* monoclinic tricalcium dinitride in C2/m: r²SCAN theoretical density 2.88 g/cm^3, signed distance to the hull of all other phases (positive above) 39 meV atom⁻¹, cohesive energy (E_coh) 4.09 eV/atom; vs expt.: Ca3N2 (hexagonal): density 2.62 g/cm³